| formula | symmetry | case | functional | result |
|---|---|---|---|---|
| CuCdAs | I41md | - | PBEsol | E_form 0.13 eV/atom |
| BaEuAg2Cu2Ge4 | C222 | +1% uniaxial strain along [001] | HISS | density of states within about 0.2 eV of the Fermi energy 0.294 states/eV per atom; DOS spin polarization near EF 0.31 %; max. atomic spin moment ms 6.968 μ_B |